Simulation summary

We ran dielectric-dependent PBE0 on amorphous Al0.6Hf0.4O1.7 on SiGe (remark: a learned potential made the glass; this method failed its lab check) and found that its calculated insulator band gap is 6.812 eV.

When tetragonal Zr₅Te₄(110) with a hexagonal LaCu₂(0001) overlayer is calculated with r2SCAN+rVV10, the ideal work of separation (W_sep) is 1.49 J/m2, the minimum atom–atom distance between film and substrate is 2.61 Å and the contact potential difference is 0.74 eV.

When the amorphous Zn₀.₈Ta₀.₂O₁.₃–monolayer WS₂ interface is calculated with r2SCAN with hybrid band edges (remark: a learned potential made the glass; this method failed its lab check), the CBO (Zn₀.₈Ta₀.₂O₁.₃ relative to WS₂) is 0.797 eV and the VBO (WS₂ relative to Zn₀.₈Ta₀.₂O₁.₃) is 1.379 eV.

We ran r2SCAN+rVV10 with HSE06 band edges on the fcc Cu(100)/orthorhombic RuAs₂(101) interface (remark: this method failed a lab check: a barrier's change between two metals on one substrate) and found that its n-type Schottky barrier is 0.53 eV and its p-type Schottky barrier is 0.47 eV.

We ran a dielectric-dependent hybrid+SOC on the PbSnO₃/PbZrO₃ heterojunction on NdScO₃(001) and found that its VBO (PbSnO₃ relative to PbZrO₃) is -0.297 eV, its calculated energy gap of PbSnO₃ is 3.064 eV and its calculated energy gap of PbZrO₃ is 3.316 eV.

When the cubic LaNi₂(111)/hexagonal BN(0001) interface is calculated with r2SCAN+rVV10 with HSE06 band edges (remark: this method failed a lab check: a barrier's change between two metals on one substrate), the n-type Schottky barrier is 1.49 eV and the p-type Schottky barrier is 4.03 eV.

We ran r²SCAN on a ZrGe₂ contact on InGaAs₂(001) and found that its interfacial energy γ is -0.19 J/m2.

When the PdS₂ bilayer is calculated with r2SCAN+rVV10, the interlayer normal stiffness is 80.6 GPa/nm, the shear stiffness per unit area is 23.1 GPa/nm and the interlayer gap d_gap (nucleus to nucleus) is 2.507 Å.

When rhombohedral KPrS₂(101̄4) with a tetragonal MgSiAs₂(101) overlayer is calculated with r2SCAN+rVV10, the ideal work of separation (W_sep) is 0.68 J/m2, the minimum atom–atom distance between film and substrate is 2.32 Å and the interface dipole Δ is 1.48 eV.

We ran r2SCAN+rVV10 on cubic ScF₃(110) with a β-Mg₂Si(111) overlayer and found that its ideal work of separation (W_sep) is 0.88 J/m2, its minimum atom–atom distance between film and substrate is 1.97 Å and its interface dipole Δ is -2.71 eV.

We ran r2SCAN+rVV10 with HSE06 band edges on a Cd(0001) coating on TiO₂(101) (anatase type) and found that its n-type Schottky barrier is 0.17 eV.

We ran r²SCAN on crystalline MoZrC₂/amorphous HfO₂, with 7 interfacial O atoms per nm² (remark: a learned potential made the glass) and found that its separated-electrode WF is 5.308 eV.